Calculated properties

## am-InGaZnO$_{4}$, O atom (bonded to 1 In, 2 Ga and 1 Zn; 2.70 Å from the defect) at interstitial H (charge -1; as H on metal; nearest metals Ga at 1.6 Å, In at 2.5 Å, In at 2.8 Å, In at 3.1 Å and Ga at 3.2 Å)
HSE06 on r²SCAN geometries results
remark: such values missed their lab check; a learned potential made the glass; usually not the lowest form at this charge; the sign means little, as η is near 1
electric quadrupole coupling constant C_Q of the O-17 nucleus: -1.95 MHz